Compound	Space group	Case	Method	Remark	Result
clean Cu(100) surface	-	surface Cu atom (bonded to 8 Cu, and to Si of the adsorbate; level with the adsorbate-free surface's top heavy atom) beside reacted SiHCl3 (split into Cl2HSi (on Cu) and Cl (on Cu)), coverage 0.99 per nm²	r²SCAN+rVV10	other products may be lower	minimum bond distance r_min(Cu–Cu) 2.43 angstrom; largest bond length d(Cu–Cu) 2.59 angstrom; d(Cu–Si_ads) 2.38 angstrom
the reactant complex of the gas-phase protolysis Al(CH3CH(CH3)O)(CH3)2 + CH3CH2OH → Al(CH3CH2O)(CH3)2 + CH3CH(CH3)OH	-	singlet	ωB97X-D3(BJ)	-	H–O separation for the bond created by the reaction 2.10 angstrom; hydrogen-oxygen bond order from Mayer analysis for the bond that the reaction forms 0.04
2×1-reconstructed (100) face of silicon with one hydrogen atom chemisorbed on every dimer atom	-	band of the bend of CH bonded to two C (mixed with the skeletal bend at C bonded to two C and Si; the 8th highest in wavenumber of 9 such; one mode per cell) at the reacting site after the step Si-H* + SiPh(OMe)3 → Si-SiPh(OMe)2* + MeOH, 1.2 nm² cell	r²SCAN+rVV10	the product may have lower forms	harmonic wavenumber 757 cm-1
θ-Al2O3	C2/m	Hf on Al's site next to Mg on Al's site, in its lowest form at each charge	r2SCAN	not checked against measurements	trace of the relaxation volume tensor for q = -1, E_F at the VBM 16.9 Å^3; defect relaxation volume in charge state -1 at E_F = E_CBM 9.7 Å^3
amorphous In-Zn-O with In:Zn = 1:5	-	Zn atom (bonded to 5 O; 3.81 Å from the defect) at an O vacancy with one H 2.2 Å away (charge -1; as H on metal; the missing O was bonded to 4 Zn; the metals nearest to the vacant site are Zn at 1.6 Å, Zn at 1.6 Å, Zn at 1.9 Å, Zn at 2.3 Å and Zn at 3.4 Å)	r2SCAN	such values missed their lab check; a learned potential made the glass; it may ionize in a larger cell; metals trap two of the electrons, and in HSE06 such forms are almost never as stable as charge +1; the sign means little, as η is near 1	⁶⁷Zn quadrupolar coupling constant C_Q -7.7 MHz; EFG tensor asymmetry 0.91
amorphous In-Zn-O with In:Zn = 1:2	-	Zn atom (bonded to 4 O; 2.52 Å from the defect) at interstitial H (charge +1; as a hydroxyl; nearest metals Zn at 2.5 Å, In at 2.6 Å, Zn at 2.6 Å, Zn at 2.6 Å and In at 3.0 Å)	LAK on r²SCAN geometries	such values missed their lab check; a learned potential made the glass; includes a lasting rearrangement of the glass	⁶⁷Zn quadrupolar coupling constant C_Q 27.0 MHz
formation of 2 H* from surface-bound H2 on the (110) facet of Mo with NH already adsorbed at an areal density of 12.5 nm⁻²	-	1.12 nm² cell	optB88-vdW//rev-vdW-DF2	the same calculation in rev-vdW-DF2 missed its lab check on clean surfaces' barriers	E_a from the adsorbed reactant 0.15 eV; reverse activation energy relative to the separately adsorbed products 0.73 eV; transition-state energy referenced to the vapour-phase reactant 0.02 eV
low-density amorphous InGaZnO4 (5.24 g/cm³)	-	O atom (bonded to 1 In, 1 Ga and 1 Zn; 3.87 Å from the defect) at interstitial H (charge -1; as a hydroxyl; nearest metals Zn at 2.5 Å, Zn at 2.6 Å, In at 2.8 Å, Ga at 2.9 Å and Zn at 3.1 Å)	r2SCAN	not checked against measurements; a learned potential made the glass; the structure isn't a minimum in HSE06; metals trap two of the electrons, and in HSE06 such forms are almost never as stable as charge +1; without the cell's charged background, about 0.2 eV higher per unit of positive charge; with the core hole its sign may differ	initial-state ΔBE(O 1s) vs. the O mean in the defect-free film -0.25 eV; initial-state ΔBE(O 1s) vs. the same atom without the defect 0.31 eV
Sn ad-cluster of 3 atoms on a freestanding MoS2 sheet one layer thick, lacking one in 16 of its top S atoms	-	lowest form found, unreacted with the surface	PBEsol	the same calculation in r2SCAN+rVV10 missed its lab check; each separated part has a vacancy of its own; the flat form isn't level	cluster binding energy per atom vs. separated adatoms on the surface (positive = bound) -0.43 eV; adatom detachment energy (one atom, final state an isolated adatom) -0.90 eV
reaction cod* → cyclo[CH2CH2CHCHCH2CHCHCH]* + H* on Al/Cu-terminated θ-CuAl2(101)	-	cod: 1,5-cyclooctadiene	harmonic transition-state theory on rev-vdW-DF2	this method missed its lab check on barriers	log₁₀ of the forward rate constant k_f (s⁻¹) at 200 °C 5.0; log₁₀ of the forward rate constant k_f (s⁻¹) at 300 °C 6.2; log₁₀ of the forward rate constant k_f (s⁻¹) at 400 °C 7.2; lg(k_rev/s⁻¹) at 300 °C, site-normalised, unit coverages 6.5; log10 of the reaction probability per gas-surface collision at 300 °C -4.7
beta-Ga2O3	C2/m	defect pair of a vacancy on the Ga sublattice and a substitutional Ca impurity at the Ga site, on the Ga site with 4 O neighbours at a mean 1.84 Å and the Ga site with 6 O neighbours at a mean 2.00 Å, net spin 1 μB at charge +1 and 2 μB at charge 0	HISS + one-dimensional multiphonon theory with HSE06 coupling	the same atoms are lower as another defect; the spin is unsure; may be a broken-symmetry spin state; the carrier's state changes on the way, so the curve is extrapolated; from an extrapolated curve; other routes probably dominate; such values missed their lab check badly, and real capture can be far faster	direct multiphonon electron capture cross-section at room temperature, charge state +1 2.1e-23 cm²
In2O3 in the amorphous phase	-	In atom (neighbours O at 2.14, 2.17, 2.18, 2.25 and 2.28 Å; H at 1.85 Å; nearest metal In at 3.21 Å; 1.85 Å from the defect) at interstitial H (charge -1; as H on metal; nearest metals In at 1.9 Å, In at 2.8 Å, In at 2.8 Å, In at 3.1 Å and In at 3.5 Å)	LAK ΔSCF on r²SCAN geometries	not checked against measurements; a learned potential made the glass; usually not the lowest form at this charge; without the cell's charged background, about 0.2 eV higher per unit of positive charge	In 3d XPS binding energy shift vs. the mean over In atoms in the defect-free film -0.35 eV
the gas-phase ligand exchange TiH(N(CH3)2)2Cl + SiH4 → TiH2(N(CH3)2)2 + SiH3Cl	-	-	CCSD(T)//ωB97X-D3(BJ)	not checked against measurements	reaction enthalpy ΔH_r (298 K) 137.8 kJ mol⁻¹
α-quartz SiO2	-	defect pair of a substitutional F impurity at the O site and a substitutional C impurity at the O site, net spin 0 μB at charge +1 and 1 μB at charge 0	r2SCAN	-	total mass-weighted distortion ΔQ (+1/0) 2.33 amu^½ Å; maximum atomic displacement between charge states +1 and 0 0.21 angstrom
α-GaN	-	defect pair of a vacancy on the N sublattice and a substitutional Sn impurity at the Ga site, charge +1, spin 1/2, about C1 symmetry, nucleus: Ga with 4 N at 1.93 to 1.95 Å, 6.51 Å from the atom with the most spin	HSE06	the isotropic part lacks core polarization	isotropic hf interaction constant a of ⁶⁹Ga 47.5 MHz; anisotropic part (A∥ − a_iso)/2 of the ⁶⁹Ga hyperfine interaction 2.23 MHz
gaseous MoF3Cl	-	name: chlorotrifluoromolybdenum	G0W0@ωB97X-D3(BJ)//ωB97X-D3(BJ)	not checked against measurements	binding energy of the occupied level numbered 1 from the HOMO, degenerate sets counted once 9.8 eV; binding energy of the occupied level numbered 2 from the HOMO, degenerate sets counted once 12.5 eV; binding energy of the occupied level numbered 3 from the HOMO, degenerate sets counted once 13.0 eV; binding energy of the occupied level numbered 4 from the HOMO, degenerate sets counted once 14.0 eV; binding energy of the occupied level numbered 5 from the HOMO, degenerate sets counted once 15.5 eV; binding energy of the occupied level numbered 6 from the HOMO, degenerate sets counted once 15.7 eV
diamond-cubic Ge	Fd-3m	S on Ge's site next to Si on Ge's site, at the measured lattice, charge +1, spin 1/2, about Cs symmetry, nucleus: Ge with 3 Ge at 2.42 Å, with the most spin	DD-PBE0 on HSE06 geometries	-	site spin magnetisation (Voronoi-cell integration) 0.416 electrons
Si3H8* → SiH3SiH2SiH2* + H* step on a CoSi(100) slab with Co/Si termination and 0.6 iPr-dad per nm² already adsorbed	-	1.56 nm² cell, iPr-dad: 1,4-diisopropyl-1,4-diazabutadiene	optB88-vdW//rev-vdW-DF2	not checked against measurements; an adsorbate has partly split; an adsorbed state may be short-lived; it may split as it lands	reaction energy with each species adsorbed separately -0.38 eV
amorphous In-Ga-Zn-O (In:Ga:Zn = 1:1:2)	-	Zn atom (neighbours O at 1.88, 1.93 and 2.10 Å; H at 1.80 Å; nearest metal In at 2.75 Å; 1.8 Å from the defect) at an O vacancy holding one H (charge 0; as H on metal; the missing O was bonded to 3 In and 1 Zn; nearest metals Zn at 1.9 Å, In at 2.0 Å, In at 2.3 Å, In at 2.6 Å and Zn at 3.7 Å)	LAK on r²SCAN geometries	not checked against measurements; a learned potential made the glass; it may ionize in a larger cell; the isotropic part lacks core polarization; this form is never the stable one in HSE06	⁶⁷Zn isotropic hyperfine parameter A_iso 38.2 MHz; zinc-67 principal hyperfine parameter A of smallest magnitude 33.3 MHz; ⁶⁷Zn hyperfine coupling A_yy (intermediate-magnitude principal value) 37.1 MHz; largest-magnitude principal value of the ⁶⁷Zn hyperfine tensor 44.1 MHz
amorphous Ga-Zn-O with Ga:Zn = 5:1	-	Ga atom (with a share of the trapped electrons; neighbours O at 1.92, 1.98 and 2.09 Å; nearest metal Zn at 2.47 Å; 3.84 Å from the defect) at interstitial H (charge -1; as a hydroxyl; nearest metals Ga at 2.5 Å, Zn at 2.6 Å, Ga at 2.7 Å, Zn at 2.8 Å and Ga at 3.0 Å)	LAK ΔSCF on r²SCAN geometries	not checked against measurements; a learned potential made the glass; metals trap two of the electrons; without the cell's charged background, about 0.2 eV higher per unit of positive charge	Ga 2p XPS binding energy shift vs. the mean over Ga atoms in the defect-free film -0.54 eV
monoclinic HfO2	-	defect pair of the H interstitial and a substitutional W impurity at the Hf site, net spin 2 μB at charge -1 and 1 μB at charge -2, in a metastable form at charge -2	HSE06	such energies were too low in their lab check	vertical photoionization energy for electron emission from charge state -2 1.36 eV
initially bare cubic TaN(100), then modified (added Cl: 5.2 per nm²)	-	recoil ejection of Cl from the surface, kick along the outward normal to the Cl atom, which has 1 Cl-Ta bond to the surface and is outermost, 0.77 nm² cell at 0 K	r2SCAN	not checked against measurements; r2SCAN probably overstates the slab's magnetism	unrelaxed binding energy of Cl (cost of removal as a neutral atom, all atoms fixed) 4.43 eV
monoclinic ZrO2	-	defect pair of a substitutional Ti impurity at the Zr site and a substitutional Si impurity at the Zr site, charge +1, spin 1/2, about C1 symmetry, nucleus: Zr with 7 O at 2.02 to 2.46 Å, 2.12 Å from the atom with the most spin	PBEsol on HSE06 geometries	a lower, rearranged state exists; the isotropic part lacks core polarization	⁹¹Zr anisotropic hyperfine coupling constant b (A∥ = a + 2b) 0.42 MHz
single Ge adatom on diamond(111) with one H on each top C atom	-	-	transition-state theory on PBEsol with r²SCAN+rVV10's prefactor	the same calculation in r2SCAN+rVV10 missed its lab check on barriers; only a scale, as the barrier is under 3 kT	hopping rate per path in the easiest direction at 25 °C 2.1e+11 s⁻¹; hopping rate per path in the easiest direction at 100 °C 3e+11 s⁻¹; hopping rate per path in the easiest direction at 250 °C 4.5e+11 s⁻¹; hopping rate per path in the easiest direction at 400 °C 5.6e+11 s⁻¹